DFT results

Rb2ZrBr6 (Fm-3m) was studied in G0W0@r2SCAN, before the exciton, where its computed band gap by G0W0, before the exciton equals 5.09 eV.
Within G0W0@r2SCAN, before the exciton, LiZn2AlS4 (I-4, #82) is found to have a computed band gap by G0W0, before the exciton of 4.71 eV.
RbGeH3 (P2_1/m, #11) was studied in G0W0@r2SCAN, before the exciton, where its computed band gap by G0W0, before the exciton equals 4.33 eV.
Sr2PCl (R-3m, #166) was studied in G0W0@r2SCAN, before the exciton, where its computed band gap by G0W0, before the exciton equals 2.85 eV.
Ruddlesden-Popper Sr2TiO4 (I4/mmm, #139) was studied in G0W0@r2SCAN, before the exciton, where its computed band gap by G0W0, before the exciton equals 4.01 eV.
Ga2B3P5O20 (C2) was studied in G0W0@r2SCAN, before the exciton, where its computed band gap by G0W0, before the exciton equals 9.49 eV.
KBrO3 (R3m) was studied in G0W0@r2SCAN, before the exciton, where its computed band gap by G0W0, before the exciton equals 6.88 eV.
Within G0W0@r2SCAN, before the exciton, LiZnN (F-43m, #216) is found to have a computed band gap by G0W0, before the exciton of 1.98 eV.
Within G0W0@r2SCAN, before the exciton, ilmenite-type MgGeO3 (R-3, #148) is found to have a computed band gap by G0W0, before the exciton of 6.98 eV.
Within G0W0@r2SCAN, before the exciton, cotunnite (PbCl2) (Pnma) is found to have a computed band gap by G0W0, before the exciton of 5.60 eV.
NaLiBa2H6 (Fm-3m, #225) was studied in G0W0@r2SCAN, before the exciton, where its computed band gap by G0W0, before the exciton equals 4.17 eV.
Within G0W0@r2SCAN, before the exciton, Sr(SCN)2 (C2/c, #15) is found to have a computed band gap by G0W0, before the exciton of 6.59 eV.
Within G0W0@r2SCAN, before the exciton, Na2BO2(OH) (Pnma) is found to have a computed band gap by G0W0, before the exciton of 7.63 eV.
Y3Cu3Sb4 (I-43d, #220) was studied in G0W0@r2SCAN, before the exciton, where its computed band gap by G0W0, before the exciton equals 0.74 eV.
Within G0W0@r2SCAN, before the exciton, SrB2O3F2 (P2_12_12_1, #19) is found to have a computed band gap by G0W0, before the exciton of 10.86 eV.
alpha-BeSO4 was studied in G0W0@r2SCAN, before the exciton, where its computed band gap by G0W0, before the exciton equals 11.09 eV.
Within G0W0@r2SCAN, before the exciton, K3TaS4 (I-43m, #217) is found to have a computed band gap by G0W0, before the exciton of 4.43 eV.
Within G0W0@r2SCAN, before the exciton, K2Si5S11 (P1) is found to have a computed band gap by G0W0, before the exciton of 4.27 eV.
Within G0W0@r2SCAN, before the exciton, MgZnS2 (Pmc2_1, #26) is found to have a computed band gap by G0W0, before the exciton of 4.48 eV.
Within G0W0@r2SCAN, before the exciton, K2Li14Zr3O14 (Immm, #71) is found to have a computed band gap by G0W0, before the exciton of 7.20 eV.
Rb2(OH)Cl (P21/m) was studied in G0W0@r2SCAN, before the exciton, where its computed band gap by G0W0, before the exciton equals 6.91 eV.
Within G0W0@r2SCAN, before the exciton, LuYCl6 (R3, #146) is found to have a computed band gap by G0W0, before the exciton of 7.88 eV.
Rb2PtC2 (P-3m1, #164) was studied in G0W0@r2SCAN, before the exciton, where its computed band gap by G0W0, before the exciton equals 2.09 eV.
Within G0W0@r2SCAN, before the exciton, NaLaS2 (R3m, #160) is found to have a computed band gap by G0W0, before the exciton of 3.87 eV.